First-principles data

According to RPBE on r2SCAN geometries, Bi on V's site in V2N in P-31m (rich limits set by the pure elements or spontaneous vacancies, ignoring other compounds) (remark: not checked against measurements) has a Bi impurity formation energy in the V-rich limit, referenced to bulk Bi of 6.36 eV and a Bi impurity formation energy in the N-rich limit, referenced to bulk Bi of 5.09 eV.